Calculations on Ge, doped with 10^19.75 cm⁻³ Ga, grown at 900 °C with HSE (25% exact exchange in Si, 33% in Ge) defect energies in mass action (remark: an upper limit) yield a log10 of the compensating charge per cm³ of 12.